First-principles data

Li$_5$AlS$_4$ [P2$_1$/m, monoclinic]
functional: DFT (r2SCAN)
mean atoms-in-molecules (AIM) basin volume for Li: 3.7 Å3
mean atoms-in-molecules (AIM) basin volume for Al: 5.0 Å3
mean atoms-in-molecules (AIM) basin volume for S: 35.8 Å3

LaCeMn2Sb2O2 [P4mm]
functional: DFT (r2SCAN)
mean atoms-in-molecules (AIM) basin volume for La: 20.4 Å3
mean atoms-in-molecules (AIM) basin volume for Ce: 19.9 Å3
mean atoms-in-molecules (AIM) basin volume for Mn: 15.4 Å3
mean atoms-in-molecules (AIM) basin volume for Sb: 36.2 Å3
mean atoms-in-molecules (AIM) basin volume for O: 13.7 Å3

CaCu$_4$Al$_8$ [I4/mmm, tetragonal]
functional: DFT (r2SCAN)
mean atoms-in-molecules (AIM) basin volume for Ca: 13.1 Å3
mean atoms-in-molecules (AIM) basin volume for Cu: 18.8 Å3
mean atoms-in-molecules (AIM) basin volume for Al: 13.5 Å3

BaAuIn2Si [I4mm]
functional: DFT (r2SCAN)
mean atoms-in-molecules (AIM) basin volume for Ba: 26.5 Å3
mean atoms-in-molecules (AIM) basin volume for Au: 28.5 Å3
mean atoms-in-molecules (AIM) basin volume for In: 23.5 Å3
mean atoms-in-molecules (AIM) basin volume for Si: 24.2 Å3

La5Co2Zn [I4/mcm]
functional: DFT (r2SCAN)
mean atoms-in-molecules (AIM) basin volume for La: 27.1 Å3
mean atoms-in-molecules (AIM) basin volume for Co: 24.5 Å3
mean atoms-in-molecules (AIM) basin volume for Zn: 31.6 Å3

SrAg4In8 [I4/mmm]
functional: DFT (r2SCAN)
mean atoms-in-molecules (AIM) basin volume for Sr: 20.9 Å3
mean atoms-in-molecules (AIM) basin volume for Ag: 21.1 Å3
mean atoms-in-molecules (AIM) basin volume for In: 24.3 Å3

Ti$_3$C$_2$P [P6$_3$/mmc, hexagonal]
functional: DFT (r2SCAN)
mean atoms-in-molecules (AIM) basin volume for Ti: 8.3 Å3
mean atoms-in-molecules (AIM) basin volume for C: 13.2 Å3
mean atoms-in-molecules (AIM) basin volume for P: 19.1 Å3

6R-tantalum diselenide
functional: r²SCAN+rVV10
mean atoms-in-molecules (AIM) basin volume for Ta: 13.7 Å3
mean atoms-in-molecules (AIM) basin volume for Se: 26.3 Å3

C$_6$H$_4$Cu$_2$N$_4$S$_2$ [P2$_1$/c, monoclinic]
functional: r²SCAN+rVV10
mean atoms-in-molecules (AIM) basin volume for Cu: 13.6 Å3
mean atoms-in-molecules (AIM) basin volume for C: 10.1 Å3
mean atoms-in-molecules (AIM) basin volume for N: 16.5 Å3
mean atoms-in-molecules (AIM) basin volume for H: 6.2 Å3
mean atoms-in-molecules (AIM) basin volume for S: 24.4 Å3

La$_4$MnOSe$_6$ [P6$_3$mc, hexagonal]
functional: DFT (r2SCAN)
mean atoms-in-molecules (AIM) basin volume for La: 21.0 Å3
mean atoms-in-molecules (AIM) basin volume for Mn: 13.0 Å3
mean atoms-in-molecules (AIM) basin volume for O: 13.8 Å3
mean atoms-in-molecules (AIM) basin volume for Se: 31.0 Å3

Cs$_3$TlTh$_2$Te$_6$ [C2/m, monoclinic]
functional: r²SCAN+rVV10
mean atoms-in-molecules (AIM) basin volume for Cs: 41.3 Å3
mean atoms-in-molecules (AIM) basin volume for Tl: 33.9 Å3
mean atoms-in-molecules (AIM) basin volume for Th: 24.8 Å3
mean atoms-in-molecules (AIM) basin volume for Te: 51.0 Å3

Ta$_2$NbZn [P4/mmm, tetragonal]
functional: DFT (r2SCAN)
mean atoms-in-molecules (AIM) basin volume for Ta: 17.8 Å3
mean atoms-in-molecules (AIM) basin volume for Nb: 16.5 Å3
mean atoms-in-molecules (AIM) basin volume for Zn: 15.8 Å3

CaMgBe$_2$H$_8$ [P-3, trigonal]
functional: DFT (r2SCAN)
mean atoms-in-molecules (AIM) basin volume for Ca: 13.3 Å3
mean atoms-in-molecules (AIM) basin volume for Mg: 5.7 Å3
mean atoms-in-molecules (AIM) basin volume for Be: 2.1 Å3
mean atoms-in-molecules (AIM) basin volume for H: 11.0 Å3

C$_{12}$H$_{24}$Al$_2$F$_{12}$N$_{24}$Zn$_3$ [R-3, rhombohedral]
functional: r²SCAN+rVV10
mean atoms-in-molecules (AIM) basin volume for Zn: 9.2 Å3
mean atoms-in-molecules (AIM) basin volume for Al: 3.0 Å3
mean atoms-in-molecules (AIM) basin volume for C: 7.0 Å3
mean atoms-in-molecules (AIM) basin volume for N: 14.4 Å3
mean atoms-in-molecules (AIM) basin volume for H: 3.3 Å3
mean atoms-in-molecules (AIM) basin volume for F: 14.5 Å3

KCuCrSe2S [P21/m]
functional: DFT (r2SCAN)
mean atoms-in-molecules (AIM) basin volume for K: 21.2 Å3
mean atoms-in-molecules (AIM) basin volume for Cu: 12.7 Å3
mean atoms-in-molecules (AIM) basin volume for Cr: 10.2 Å3
mean atoms-in-molecules (AIM) basin volume for Se: 31.3 Å3
mean atoms-in-molecules (AIM) basin volume for S: 25.4 Å3

YbPd$_2$Si [Pnma, orthorhombic]
functional: DFT (r2SCAN)
mean atoms-in-molecules (AIM) basin volume for Yb: 15.1 Å3
mean atoms-in-molecules (AIM) basin volume for Pd: 19.9 Å3
mean atoms-in-molecules (AIM) basin volume for Si: 14.5 Å3

Rh$_4$In$_3$Sn [I4/mmm, tetragonal]
functional: DFT (r2SCAN)
mean atoms-in-molecules (AIM) basin volume for Rh: 17.9 Å3
mean atoms-in-molecules (AIM) basin volume for In: 15.0 Å3
mean atoms-in-molecules (AIM) basin volume for Sn: 15.7 Å3

ordered ZrSiTe$_{0.5}$S$_{0.5}$ [P4mm, tetragonal]
functional: DFT (r2SCAN)
mean atoms-in-molecules (AIM) basin volume for Zr: 13.9 Å3
mean atoms-in-molecules (AIM) basin volume for Si: 18.1 Å3
mean atoms-in-molecules (AIM) basin volume for Te: 31.6 Å3
mean atoms-in-molecules (AIM) basin volume for S: 24.0 Å3

RaNp$_2$F$_{11}$ [Ibam, orthorhombic]
functional: r²SCAN+U
mean atoms-in-molecules (AIM) basin volume for Ra: 28.8 Å3
mean atoms-in-molecules (AIM) basin volume for Np: 15.4 Å3
mean atoms-in-molecules (AIM) basin volume for F: 16.6 Å3

PbAu2F8 [I422]
functional: DFT (r2SCAN)
mean atoms-in-molecules (AIM) basin volume for Pb: 20.4 Å3
mean atoms-in-molecules (AIM) basin volume for Au: 17.4 Å3
mean atoms-in-molecules (AIM) basin volume for F: 15.1 Å3

β-tin
functional: DFT (r2SCAN)
mean atoms-in-molecules (AIM) basin volume for Sn: 27.6 Å3

Na$_3$Sc$_3$SnO$_8$ [R-3m, rhombohedral]
functional: DFT (r2SCAN)
mean atoms-in-molecules (AIM) basin volume for Na: 8.3 Å3
mean atoms-in-molecules (AIM) basin volume for Sc: 8.5 Å3
mean atoms-in-molecules (AIM) basin volume for Sn: 9.9 Å3
mean atoms-in-molecules (AIM) basin volume for O: 16.0 Å3

CaRh$_2$In$_9$ [P6/mmm, hexagonal]
functional: DFT (r2SCAN)
mean atoms-in-molecules (AIM) basin volume for Ca: 19.2 Å3
mean atoms-in-molecules (AIM) basin volume for Rh: 20.3 Å3
mean atoms-in-molecules (AIM) basin volume for In: 25.1 Å3

NbRh$_6$Ga$_5$ [Immm, orthorhombic]
functional: DFT (r2SCAN)
mean atoms-in-molecules (AIM) basin volume for Nb: 12.1 Å3
mean atoms-in-molecules (AIM) basin volume for Rh: 16.5 Å3
mean atoms-in-molecules (AIM) basin volume for Ga: 11.3 Å3